Calculated properties

trigonal Pd2Al3 (P-3m1), randomly placed Al atoms on Pd sites, 15% of Pd sites, equivalent to 6.0 per 100 total lattice sites by PBEsol -> minimum Pd–Pd nearest-neighbor distance 2.86 Å, shortest Pd–Al distance 2.40 Å, minimum Al–Al nearest-neighbor distance 2.52 Å